Computed values

- antipolar Pbca-ZrO2 with 6.25% of the host cations replaced by magnesium and 6.25% by molybdenum, zero external stress, random alloy modelled by one Zr28Mg2Mo2O64 SQS: r²SCAN+rVV10 effective CN of Mg 6.4, mean interatomic distance from Mg to its bonded neighbors 2.170 Å, effective CN of Zr 6.7, mean interatomic distance from Zr to its bonded neighbors 2.142 Å, effective CN of Mo 6.4, mean interatomic distance from Mo to its bonded neighbors 1.973 Å
- molybdenum vacancy on the (110)-oriented surface of C11b-structured MoSi2 terminated by both Mo and Si atoms, bulk-terminated surface: DFT (r2SCAN) (remark: this method missed its lab check on pure metals' adatoms; a lower path may exist; uses lower magnetic states in which it wasn't relaxed; this ideal face wouldn't be stable in equilibrium) migration barrier along [-110] 2.21 eV, diffusion barrier E_m perpendicular to [-110] 2.43 eV
- cobalt disilicide in No. 225, F bound to the Co vacancy, F adjacent to 2 Si: RPBE on rescaled r²SCAN geometries (remark: not checked against measurements) vacancy trapping energy of interstitial fluorine neglecting zero-point energy (positive when trapping is favorable) 1.16 eV, energy released when the vacancy captures an interstitial F atom (positive if exothermic, with r²SCAN zero-point correction) 1.16 eV
- MoBr4···SiH3N(CH3)2 reactant complex on the gas-phase ligand-exchange pathway to Mo(N(CH3)2)Br3 + SiH3Br, S = 1: r²SCAN-D4//ωB97X-D3(BJ) (remark: not checked against measurements) relative enthalpy ΔH at 298 K (isolated reactants taken as zero) -58.9 kJ/mol